Calculated properties

DFT-PBEsol gives VWZn (P3m1) a ΔEf of 0.15 eV/atom.
r²SCAN+D3(BJ) gives MgAlB₄ (P6/mmm) (remark: doubtful: it includes the strain energy of another functional's geometry) a ΔEf of -0.20 eV/atom.